First-principles data

* ReBr₄⁺ + Br + 2e⁻ channel in electron ionization of gaseous ReBr₅: r2SCAN-D4//ωB97X-D3(BJ) (remark: not checked against measurements) thermochemical threshold E_th(0 K) 9.82 eV
* electron-attachment-induced cleavage of vapor-phase SO₂(OH) into neutral SO(OH) and the atomic oxygen anion: r2SCAN-D4//ωB97X-D3(BJ) (remark: not checked against measurements) thermochemical threshold E_th(0 K) 2.53 eV
* gas-phase dissociative electron attachment e⁻ + GaCl2(OiPr) → GaCl2⁻ + OiPr: B2GP-PLYP-D3(BJ)//ωB97X-D3(BJ) (remark: not checked against measurements) thermochemical threshold E_th(0 K) 0.81 eV
* CuCl⁻ + C₂H₄ channel of dissociative attachment to CuCl(C₂H₄) in the gas phase: PBE0-D3(BJ)//ωB97X-D3(BJ) (remark: not checked against measurements) thermochemical threshold E_th(0 K) 0.31 eV
* gas-phase dissociative electron attachment e⁻ + InMe(dmp) → InMe + dmp⁻, dmp: 3-dimethylaminopropyl: ωB97M-V//ωB97X-D3(BJ) (remark: not checked against measurements) thermochemical threshold E_th(0 K) 1.51 eV
* gas-phase electron-impact dissociative ionization FeCl₂(CO) + e⁻ → Cl⁺ + FeCl(CO) + 2e⁻: ωB97M-V//ωB97X-D3(BJ) (remark: not checked against measurements) thermochemical threshold E_th(0 K) 16.72 eV
* the gas-phase ion-pair formation e⁻ + GeO(OH) → Ge(OH)⁺ + O⁻ + e⁻: PBE0-D3(BJ)//ωB97X-D3(BJ) (remark: not checked against measurements) thermochemical threshold E_th(0 K) 9.61 eV
* electron-attachment-induced cleavage of vapor-phase CH₂Cl into neutral CH₂ and the atomic chlorine anion: CCSD(T)//ωB97X-D3(BJ) (remark: not checked against measurements) thermochemical threshold E_th(0 K) 0.47 eV
* SnHBr₂⁺ + H + 2e⁻ channel in electron ionization of gaseous SnH₂Br₂: B2GP-PLYP-D3(BJ)//ωB97X-D3(BJ) (remark: not checked against measurements) thermochemical threshold E_th(0 K) 10.81 eV
* electron-attachment-induced cleavage of vapor-phase WSCl into neutral WS and the atomic chlorine anion: r2SCAN-D4//ωB97X-D3(BJ) (remark: not checked against measurements; a ground state's spin is unsure) thermochemical threshold E_th(0 K) 1.60 eV
* the gas-phase dissociative ionization e⁻ + CuCl(thf) → CuCl + THF⁺ + 2 e⁻, thf: tetrahydrofuran: ωB97M-V//ωB97X-D3(BJ) (remark: not checked against measurements) thermochemical threshold E_th(0 K) 10.62 eV
* gas-phase dissociative electron attachment e⁻ + MeSH → CH3 + SH⁻, parent molecule: methanethiol: ωB97M-V//ωB97X-D3(BJ) (remark: not checked against measurements) thermochemical threshold E_th(0 K) 0.90 eV
* gas-phase dissociative electron attachment e⁻ + SiF2(OSiMe3) → SiF(OSiMe3)⁻ + F: B2GP-PLYP-D3(BJ)//ωB97X-D3(BJ) (remark: not checked against measurements) thermochemical threshold E_th(0 K) 4.54 eV
* gas-phase dissociative electron attachment e⁻ + Co(C2Me2)(CO)(NO) → Co(C2Me2)(CO) + NO⁻, C2Me2: 2-butyne: r2SCAN-D4//ωB97X-D3(BJ) (remark: not checked against measurements) thermochemical threshold E_th(0 K) 2.40 eV
* gas-phase dissociative electron attachment e⁻ + i-C3F7OCH3 → (CF3)2CFOCH2⁻ (rearranged) + H, parent molecule: heptafluoroisopropyl methyl ether: r2SCAN-D4//ωB97X-D3(BJ) (remark: not checked against measurements) thermochemical threshold E_th(0 K) 1.46 eV
* polar dissociation of an isolated IrCl₂Br molecule to IrCl₂⁺ and Br⁻ by electron impact: r2SCAN-D4//ωB97X-D3(BJ) (remark: not checked against measurements) thermochemical threshold E_th(0 K) 8.68 eV
* gas-phase dissociative electron attachment e⁻ + Ag(CNMe) → Ag⁻ + CNMe, CNMe: methyl isocyanide: B2GP-PLYP-D3(BJ)//ωB97X-D3(BJ) (remark: not checked against measurements) thermochemical threshold E_th(0 K) -0.86 eV
* gas-phase dissociative ionization e⁻ + Ru(allyl)Cl(CO)3 → RuCl(CO)3 + allyl⁺ + 2 e⁻: B2GP-PLYP-D3(BJ)//ωB97X-D3(BJ) (remark: not checked against measurements) thermochemical threshold E_th(0 K) 10.87 eV
* polar dissociation of an isolated C₂HF₅ molecule to CF₃CHF⁺ and F⁻ by electron impact, parent molecule: pentafluoroethane: ωB97M-V//ωB97X-D3(BJ) (remark: not checked against measurements) thermochemical threshold E_th(0 K) 11.25 eV
* Be(OH)⁻ + OH channel of dissociative attachment to Be(OH)₂ in the gas phase: PBE0-D3(BJ)//ωB97X-D3(BJ) (remark: not checked against measurements) thermochemical threshold E_th(0 K) 4.96 eV
* Co⁺ + SiH₃ + 2e⁻ product channel in the electron ionization of gas-phase Co(SiH₃): PBE0-D3(BJ)//ωB97X-D3(BJ) (remark: not checked against measurements) thermochemical threshold E_th(0 K) 10.01 eV
* gas-phase dissociative electron attachment e⁻ + B(NHMe)3 → B(NHMe)2⁻ + NHMe: r2SCAN-D4//ωB97X-D3(BJ) (remark: not checked against measurements) thermochemical threshold E_th(0 K) 4.68 eV
* the gas-phase ion-pair formation e⁻ + MgEt(NH2) → MgEt⁺ + NH2⁻ + e⁻: r2SCAN-D4//ωB97X-D3(BJ) (remark: not checked against measurements) thermochemical threshold E_th(0 K) 9.33 eV
* gas-phase dissociative ionization e⁻ + GaMe2(AsH3) → GaMe(AsH3) + CH3⁺ + 2 e⁻: PBE0-D3(BJ)//ωB97X-D3(BJ) (remark: not checked against measurements) thermochemical threshold E_th(0 K) 11.58 eV